Relaxed structures from a DFT study of interstitial Li at the perfect screw dislocation in Ge (Fd-3m)

They can include metastable forms and reference structures, such as a clean host or a free molecule. Learned potentials proposed many of the starting structures, and made any amorphous part.

The defect in the dipole's cell (Ge576Li, net moment 1 μB), relaxed in r2SCAN:
577
Lattice="21.2816 -19.7002 2.0054 20.7081 19.7002 -2.014 0 0 16.0607" pbc="T T T"
Ge 30.171 10.258 -0.998
Ge 27.837 9.486 -0.768
Ge 13.867 6.902 -0.659
Ge 13.873 9.36 -0.724
Ge 25.517 6.198 -0.556
Ge 16.189 10.204 -0.584
Ge 23.174 10.288 -0.564
Ge 16.189 12.664 -0.554
Ge 25.488 13.592 -0.605
Ge 18.553 6.137 -0.488
Ge 20.866 6.983 -0.475
Ge 20.857 9.443 -0.52
Ge 23.168 12.749 -0.514
Ge 18.503 13.506 -0.473
Ge 18.585 3.68 -0.34
Ge 18.481 15.964 -0.337
Ge 20.785 16.822 -0.314
Ge 20.721 19.277 -0.059
Ge 14.19 -0.474 0.048
Ge 16.447 0.379 -0.033
Ge 40.817 0.404 -0.001
Ge 5.839 0.473 0.089
Ge 30.073 0.562 0.317
Ge 25.752 -3.663 0.408
Ge 14.116 -2.938 0.37
Ge 5.715 2.921 0.376
Ge 36.077 3.627 0.393
Ge 33.766 2.752 0.537
Ge 28.07 -2.814 0.559
Ge 8.048 3.67 0.629
Ge 11.827 -6.294 0.747
Ge 11.837 -3.875 0.665
Ge 8.046 6.149 0.733
Ge 30.461 -6.972 0.873
Ge 31.349 6.985 0.897
Ge 10.36 9.418 1.01
Ge 31.357 9.443 0.961
Ge 9.472 -6.983 1.088
Ge 10.361 6.951 1.092
Ge 32.776 -6.168 1.225
Ge 28.992 6.299 1.228
Ge 12.696 10.192 1.235
Ge 32.781 -3.687 1.331
Ge 26.674 10.293 1.291
Ge 7.065 -2.772 1.44
Ge 12.753 2.798 1.405
Ge 28.943 3.882 1.369
Ge 15.051 6.105 1.398
Ge 17.363 9.399 1.44
Ge 24.348 9.475 1.427
Ge 26.675 12.762 1.35
Ge 15.015 13.48 1.44
Ge 22.039 6.168 1.541
Ge 17.371 6.941 1.492
Ge 24.353 7.015 1.462
Ge 19.679 10.243 1.486
Ge 19.671 12.701 1.529
Ge 21.983 13.546 1.518
Ge 4.751 -3.639 1.564
Ge 35.115 -2.942 1.576
Ge 26.679 2.917 1.607
Ge 15.071 3.644 1.551
Ge 10.754 -0.568 1.673
Ge 19.756 2.856 1.705
Ge 22.061 3.708 1.684
Ge 21.952 16.003 1.663
Ge 34.996 -0.496 1.865
Ge 26.631 0.454 1.917
Ge 17.541 -0.454 2.035
Ge 24.373 -0.4 1.997
Ge 2.294 0.439 1.987
Ge 12.971 0.37 1.963
Ge 19.841 0.403 1.982
Ge 37.31 0.375 1.979
Ge 6.972 -0.341 2.121
Ge 20.044 -16.841 2.271
Ge 22.348 -15.984 2.294
Ge 22.235 -3.7 2.302
Ge 17.595 -2.91 2.275
Ge 24.54 -2.846 2.346
Ge 37.262 2.824 2.348
Ge 22.322 -13.526 2.432
Ge 19.955 -7 2.438
Ge 22.269 -6.157 2.449
Ge 15.288 -3.754 2.38
Ge 4.545 3.741 2.389
Ge 17.659 -12.763 2.476
Ge 24.636 -12.685 2.511
Ge 17.649 -10.302 2.528
Ge 24.634 -10.225 2.544
Ge 19.967 -9.46 2.482
Ge 15.302 -6.211 2.522
Ge 15.339 -13.605 2.571
Ge 26.955 -6.923 2.621
Ge 10.625 -2.894 2.61
Ge 12.986 -9.494 2.737
Ge 26.951 -9.381 2.685
Ge 12.989 -7.044 2.742
Ge 29.312 -3.654 2.693
Ge 32.544 3.649 2.666
Ge 29.293 -6.128 2.817
Ge 9.201 3.006 2.763
Ge 32.545 6.116 2.819
Ge 9.103 0.596 3.048
Ge 30.092 0.603 2.964
Ge 30.173 10.274 3.025
Ge 33.982 -7.053 3.231
Ge 8.299 -6.126 3.165
Ge 11.549 6.113 3.17
Ge 8.316 -3.653 3.285
Ge 30.201 3.011 3.25
Ge 11.552 3.642 3.315
Ge 27.837 7.031 3.3
Ge 13.865 9.397 3.296
Ge 27.842 9.49 3.281
Ge 31.622 -2.894 3.359
Ge 13.872 6.931 3.363
Ge 16.191 10.211 3.43
Ge 23.17 10.279 3.45
Ge 25.484 13.579 3.398
Ge 18.545 6.129 3.525
Ge 25.517 6.205 3.469
Ge 20.861 6.976 3.536
Ge 20.854 9.435 3.492
Ge 16.184 12.668 3.459
Ge 23.165 12.739 3.498
Ge 18.498 13.514 3.543
Ge 36.287 -3.762 3.582
Ge 3.546 -2.837 3.632
Ge 16.262 2.817 3.619
Ge 25.525 3.748 3.609
Ge 38.593 -2.914 3.691
Ge 23.225 2.892 3.717
Ge 18.573 3.67 3.672
Ge 18.475 15.974 3.681
Ge 20.779 16.826 3.706
Ge 38.542 -0.455 3.93
Ge 27.962 -0.346 3.872
Ge 3.381 -0.393 3.984
Ge 21.002 -0.422 4.022
Ge 16.309 0.371 3.988
Ge 23.284 0.438 3.992
Ge 33.976 0.373 3.994
Ge 40.842 0.402 3.986
Ge 20.699 19.279 3.984
Ge 13.99 -0.49 4.098
Ge 5.638 0.46 4.071
Ge 23.524 -16.808 4.274
Ge 18.867 -16.027 4.313
Ge 18.763 -3.731 4.301
Ge 21.069 -2.877 4.278
Ge 31.764 -0.572 4.299
Ge 18.79 -6.189 4.439
Ge 25.741 -3.644 4.419
Ge 14.113 -2.938 4.385
Ge 5.713 2.922 4.393
Ge 36.071 3.645 4.419
Ge 18.835 -13.567 4.461
Ge 25.808 -13.503 4.522
Ge 21.151 -12.72 4.451
Ge 21.141 -10.26 4.493
Ge 23.46 -9.418 4.536
Ge 16.476 -7.028 4.518
Ge 23.452 -6.956 4.483
Ge 28.057 -2.781 4.541
Ge 14.166 -12.785 4.628
Ge 16.481 -9.487 4.551
Ge 25.772 -6.111 4.58
Ge 11.78 -3.686 4.641
Ge 33.754 2.796 4.572
Ge 28.129 -12.688 4.695
Ge 14.166 -10.329 4.694
Ge 28.129 -10.231 4.709
Ge 11.782 -6.165 4.749
Ge 7.992 3.858 4.685
Ge 8.001 6.278 4.764
Ge 30.466 -6.988 4.893
Ge 31.356 6.959 4.894
Ge 30.458 -9.449 4.965
Ge 10.365 9.425 5.026
Ge 31.355 9.423 4.968
Ge 9.466 -6.962 5.115
Ge 10.356 6.965 5.1
Ge 32.821 -6.3 5.225
Ge 32.837 -3.88 5.302
Ge 29.04 6.161 5.253
Ge 12.694 10.206 5.28
Ge 26.656 10.319 5.307
Ge 7.074 -2.813 5.421
Ge 29.027 3.683 5.367
Ge 15.049 6.09 5.411
Ge 24.342 9.475 5.444
Ge 26.658 12.775 5.371
Ge 12.763 2.759 5.452
Ge 17.369 6.935 5.508
Ge 24.343 7.016 5.48
Ge 17.363 9.397 5.454
Ge 19.681 10.241 5.499
Ge 19.675 12.702 5.539
Ge 15.019 13.477 5.463
Ge 21.99 13.55 5.53
Ge 4.757 -3.66 5.566
Ge 35.116 -2.945 5.589
Ge 26.7 2.923 5.617
Ge 15.079 3.623 5.571
Ge 22.031 6.172 5.556
Ge 9.071 0.55 5.69
Ge 19.748 2.858 5.716
Ge 22.051 3.714 5.697
Ge 21.963 16.01 5.673
Ge 35.195 -0.483 5.905
Ge 26.822 0.475 5.896
Ge 17.535 -0.457 6.001
Ge 6.855 -0.388 5.986
Ge 24.507 -0.392 6.006
Ge 19.817 0.403 5.971
Ge 37.45 0.375 6
Ge 12.854 0.325 6.127
Ge 2.291 0.436 6.054
Ge 20.051 -16.845 6.28
Ge 22.355 -15.994 6.305
Ge 22.245 -3.69 6.321
Ge 17.586 -2.911 6.282
Ge 22.328 -13.534 6.446
Ge 15.283 -3.76 6.399
Ge 24.556 -2.839 6.37
Ge 37.284 2.82 6.35
Ge 4.543 3.74 6.402
Ge 17.66 -12.754 6.494
Ge 24.642 -12.691 6.526
Ge 17.652 -10.294 6.545
Ge 19.97 -9.453 6.5
Ge 19.96 -6.994 6.457
Ge 15.301 -6.217 6.529
Ge 22.276 -6.149 6.466
Ge 15.342 -13.595 6.597
Ge 24.633 -10.233 6.559
Ge 26.949 -6.954 6.628
Ge 9.201 2.873 6.631
Ge 12.979 -9.495 6.72
Ge 26.958 -9.419 6.693
Ge 12.979 -7.035 6.705
Ge 29.271 -3.666 6.673
Ge 32.513 3.643 6.707
Ge 29.273 -6.137 6.823
Ge 10.627 -3.022 6.773
Ge 32.526 6.116 6.839
Ge 31.734 -0.619 6.936
Ge 30.172 10.256 7.032
Ge 10.725 -0.613 7.061
Ge 8.278 -6.122 7.191
Ge 31.623 -3.029 7.222
Ge 11.529 6.107 7.178
Ge 33.979 -7.039 7.295
Ge 8.277 -3.655 7.333
Ge 11.512 3.634 7.299
Ge 27.831 7.033 7.26
Ge 13.872 9.36 7.306
Ge 27.837 9.485 7.264
Ge 30.203 2.891 7.386
Ge 13.867 6.902 7.371
Ge 16.189 10.203 7.446
Ge 25.487 13.593 7.427
Ge 18.553 6.137 7.543
Ge 25.519 6.198 7.474
Ge 20.857 9.443 7.51
Ge 23.173 10.288 7.467
Ge 16.189 12.663 7.475
Ge 23.167 12.749 7.517
Ge 36.286 -3.768 7.589
Ge 3.568 -2.841 7.638
Ge 16.28 2.825 7.646
Ge 25.524 3.742 7.618
Ge 20.866 6.983 7.556
Ge 18.503 13.506 7.557
Ge 38.588 -2.914 7.717
Ge 23.22 2.892 7.721
Ge 18.584 3.681 7.692
Ge 18.481 15.964 7.692
Ge 20.785 16.822 7.716
Ge 33.864 0.323 7.853
Ge 38.54 -0.46 7.995
Ge 3.522 -0.392 8.007
Ge 20.979 -0.422 8.011
Ge 27.844 -0.392 8.027
Ge 16.447 0.38 7.998
Ge 23.28 0.435 7.959
Ge 40.82 0.404 8.028
Ge 20.722 19.276 7.972
Ge 14.189 -0.474 8.079
Ge 5.839 0.474 8.12
Ge 23.518 -16.806 8.3
Ge 18.878 -16.021 8.323
Ge 18.755 -3.726 8.312
Ge 21.061 -2.876 8.289
Ge 30.062 0.556 8.274
Ge 25.747 -3.667 8.437
Ge 14.115 -2.938 8.401
Ge 5.715 2.921 8.407
Ge 36.079 3.625 8.417
Ge 18.842 -13.564 8.472
Ge 25.81 -13.502 8.546
Ge 21.155 -12.72 8.461
Ge 21.144 -10.262 8.505
Ge 23.46 -9.421 8.55
Ge 16.466 -7.029 8.534
Ge 23.45 -6.962 8.498
Ge 18.781 -6.186 8.453
Ge 33.77 2.75 8.547
Ge 14.15 -12.773 8.645
Ge 16.475 -9.488 8.568
Ge 25.77 -6.129 8.592
Ge 28.065 -2.821 8.581
Ge 14.148 -10.305 8.706
Ge 11.836 -3.875 8.695
Ge 8.047 3.67 8.66
Ge 28.123 -12.667 8.762
Ge 28.126 -10.214 8.755
Ge 11.826 -6.295 8.777
Ge 8.046 6.149 8.763
Ge 30.461 -6.976 8.9
Ge 31.354 6.974 8.916
Ge 30.462 -9.443 8.981
Ge 10.36 9.417 9.041
Ge 31.358 9.435 8.987
Ge 9.472 -6.984 9.118
Ge 10.36 6.95 9.122
Ge 32.779 -6.182 9.253
Ge 32.79 -3.705 9.341
Ge 28.961 3.863 9.317
Ge 28.999 6.286 9.255
Ge 12.697 10.19 9.266
Ge 26.675 10.293 9.322
Ge 12.752 2.798 9.436
Ge 15.05 6.106 9.429
Ge 26.675 12.761 9.381
Ge 7.064 -2.771 9.47
Ge 17.37 6.941 9.523
Ge 24.354 7.015 9.492
Ge 17.362 9.4 9.471
Ge 24.348 9.474 9.458
Ge 19.679 10.243 9.517
Ge 15.015 13.477 9.471
Ge 21.983 13.546 9.549
Ge 4.751 -3.639 9.595
Ge 35.119 -2.951 9.602
Ge 26.691 2.919 9.629
Ge 15.07 3.645 9.582
Ge 22.04 6.168 9.572
Ge 19.67 12.701 9.559
Ge 10.754 -0.568 9.703
Ge 19.758 2.857 9.736
Ge 22.063 3.708 9.715
Ge 21.951 16.003 9.693
Ge 35.005 -0.506 9.871
Ge 26.633 0.457 9.945
Ge 24.375 -0.4 10.027
Ge 2.294 0.439 10.017
Ge 12.97 0.37 9.993
Ge 19.841 0.403 10.014
Ge 37.315 0.371 10.005
Ge 17.54 -0.454 10.066
Ge 6.972 -0.34 10.152
Ge 20.045 -16.842 10.299
Ge 22.349 -15.984 10.324
Ge 22.234 -3.7 10.332
Ge 17.595 -2.911 10.306
Ge 15.288 -3.755 10.41
Ge 24.54 -2.846 10.375
Ge 37.265 2.821 10.37
Ge 4.545 3.741 10.42
Ge 22.321 -13.526 10.463
Ge 17.659 -12.764 10.505
Ge 24.636 -12.686 10.542
Ge 19.967 -9.46 10.512
Ge 19.955 -7.001 10.468
Ge 22.269 -6.157 10.479
Ge 15.339 -13.607 10.597
Ge 17.649 -10.302 10.557
Ge 24.633 -10.227 10.575
Ge 26.951 -6.928 10.65
Ge 15.301 -6.212 10.553
Ge 10.625 -2.894 10.64
Ge 26.949 -9.385 10.715
Ge 29.292 -3.668 10.717
Ge 32.553 3.646 10.681
Ge 12.986 -9.496 10.766
Ge 12.989 -7.045 10.771
Ge 29.29 -6.139 10.846
Ge 9.201 3.006 10.794
Ge 32.547 6.114 10.844
Ge 30.099 0.573 10.914
Ge 9.103 0.597 11.078
Ge 30.175 10.271 11.051
Ge 8.299 -6.126 11.195
Ge 30.188 3.017 11.228
Ge 11.549 6.113 11.201
Ge 33.983 -7.057 11.262
Ge 8.315 -3.653 11.315
Ge 11.552 3.642 11.346
Ge 27.839 7.024 11.323
Ge 13.865 9.397 11.329
Ge 27.845 9.486 11.309
Ge 31.616 -2.966 11.377
Ge 13.872 6.931 11.394
Ge 25.484 13.579 11.428
Ge 25.519 6.204 11.498
Ge 20.854 9.435 11.522
Ge 16.19 10.211 11.462
Ge 23.17 10.279 11.48
Ge 16.183 12.669 11.491
Ge 23.165 12.739 11.528
Ge 36.288 -3.765 11.61
Ge 16.262 2.817 11.649
Ge 25.534 3.747 11.633
Ge 18.545 6.13 11.556
Ge 20.861 6.976 11.566
Ge 18.497 13.514 11.574
Ge 38.594 -2.915 11.721
Ge 3.546 -2.837 11.663
Ge 23.232 2.892 11.746
Ge 18.573 3.67 11.702
Ge 18.474 15.974 11.713
Ge 20.779 16.826 11.737
Ge 27.975 -0.347 11.894
Ge 38.542 -0.457 11.96
Ge 3.381 -0.393 12.015
Ge 16.309 0.371 12.019
Ge 23.287 0.438 12.023
Ge 33.997 0.357 12.009
Ge 40.842 0.402 12.016
Ge 20.698 19.279 12.016
Ge 13.99 -0.49 12.128
Ge 21.004 -0.422 12.053
Ge 5.638 0.46 12.101
Ge 31.793 -0.644 12.245
Ge 23.524 -16.808 12.304
Ge 18.869 -16.028 12.343
Ge 18.764 -3.731 12.331
Ge 21.069 -2.877 12.308
Ge 25.74 -3.644 12.449
Ge 14.113 -2.938 12.415
Ge 5.713 2.922 12.424
Ge 36.09 3.645 12.45
Ge 18.834 -13.567 12.491
Ge 21.151 -12.721 12.481
Ge 21.141 -10.26 12.523
Ge 16.476 -7.029 12.548
Ge 23.452 -6.956 12.513
Ge 18.79 -6.189 12.469
Ge 25.807 -13.503 12.553
Ge 16.481 -9.488 12.581
Ge 23.46 -9.418 12.566
Ge 25.772 -6.111 12.61
Ge 28.057 -2.781 12.573
Ge 33.774 2.793 12.59
Ge 14.168 -12.786 12.654
Ge 28.129 -12.688 12.726
Ge 14.166 -10.33 12.723
Ge 28.129 -10.231 12.74
Ge 11.78 -3.687 12.671
Ge 7.992 3.858 12.716
Ge 11.782 -6.166 12.779
Ge 8.001 6.278 12.794
Ge 30.464 -6.99 12.925
Ge 31.36 6.964 12.916
Ge 30.458 -9.451 12.996
Ge 31.356 9.429 12.997
Ge 9.466 -6.964 13.143
Ge 10.356 6.965 13.131
Ge 10.364 9.426 13.058
Ge 32.821 -6.308 13.259
Ge 32.843 -3.888 13.344
Ge 29.046 6.17 13.281
Ge 12.693 10.207 13.313
Ge 26.657 10.318 13.335
Li 31.126 1.651 13.389
Ge 29.018 3.692 13.404
Ge 15.05 6.09 13.441
Ge 26.658 12.774 13.4
Ge 7.074 -2.813 13.451
Ge 12.763 2.759 13.482
Ge 17.369 6.935 13.539
Ge 24.344 7.015 13.509
Ge 17.363 9.397 13.485
Ge 24.342 9.474 13.474
Ge 19.681 10.241 13.53
Ge 15.018 13.479 13.495
Ge 4.757 -3.66 13.596
Ge 35.12 -2.947 13.619
Ge 26.694 2.918 13.65
Ge 15.079 3.622 13.601
Ge 22.031 6.172 13.585
Ge 19.675 12.702 13.57
Ge 21.991 13.55 13.561
Ge 9.071 0.55 13.72
Ge 19.75 2.857 13.745
Ge 22.054 3.714 13.725
Ge 21.963 16.01 13.704
Ge 35.194 -0.487 13.942
Ge 26.836 0.472 13.927
Ge 17.535 -0.457 14.031
Ge 6.855 -0.388 14.016
Ge 24.514 -0.392 14.035
Ge 19.818 0.403 14.001
Ge 37.45 0.372 14.03
Ge 2.29 0.436 14.085
Ge 12.853 0.324 14.157
Ge 20.051 -16.845 14.311
Ge 22.355 -15.994 14.335
Ge 17.587 -2.911 14.312
Ge 15.283 -3.76 14.429
Ge 22.246 -3.689 14.352
Ge 24.559 -2.839 14.402
Ge 37.285 2.817 14.389
Ge 4.542 3.741 14.433
Ge 22.328 -13.534 14.476
Ge 17.66 -12.755 14.525
Ge 19.97 -9.453 14.531
Ge 19.96 -6.994 14.488
Ge 22.277 -6.149 14.497
Ge 15.339 -13.592 14.626
Ge 24.642 -12.691 14.557
Ge 17.652 -10.295 14.575
Ge 24.633 -10.233 14.589
Ge 15.302 -6.217 14.559
Ge 12.981 -9.494 14.75
Ge 26.958 -9.418 14.724
Ge 12.98 -7.034 14.735
Ge 26.949 -6.952 14.659
Ge 29.265 -3.663 14.706
Ge 9.202 2.873 14.661
Ge 10.627 -3.022 14.804
Ge 32.514 3.68 14.772
Ge 29.272 -6.135 14.856
Ge 32.522 6.148 14.875
Ge 31.736 -0.619 15
Ge 10.725 -0.613 15.092
Ge 8.279 -6.123 15.221
Ge 11.529 6.107 15.209
Ge 33.978 -7.036 15.332
Ge 31.617 -3.033 15.255
Ge 11.512 3.633 15.329
Ge 27.829 7.034 15.289
Ge 8.277 -3.655 15.363
Ge 30.171 2.936 15.496
Ge 36.285 -3.765 15.626
Ge 38.587 -2.913 15.748
Ge 3.568 -2.841 15.668
Ge 16.28 2.825 15.675
Ge 25.523 3.741 15.652
Ge 23.219 2.891 15.752
Ge 33.871 0.328 15.892
Ge 38.536 -0.459 16.03
Ge 3.522 -0.392 16.037
Ge 20.981 -0.423 16.04
Ge 23.282 0.434 15.988
Ge 27.857 -0.383 16.062
Ge 23.517 -16.806 16.331
Ge 18.756 -3.726 16.342
Ge 21.062 -2.876 16.319
Ge 18.878 -16.021 16.354
Ge 18.842 -13.564 16.503
Ge 21.155 -12.72 16.491
Ge 21.144 -10.261 16.536
Ge 23.452 -6.961 16.529
Ge 18.782 -6.185 16.483
Ge 25.81 -13.501 16.577
Ge 16.476 -9.486 16.598
Ge 23.461 -9.42 16.58
Ge 16.467 -7.027 16.564
Ge 25.772 -6.125 16.624
Ge 14.154 -12.768 16.679
Ge 14.149 -10.3 16.738
Ge 28.123 -12.666 16.793
Ge 28.126 -10.212 16.786
Ge 30.463 -9.44 17.013
